BiAmO₂Cl₂ [P4mm, tetragonal] / DFT (r2SCAN) / ab-plane hole mass: 6.9 m₀ / c-axis hole effective mass: 26 m₀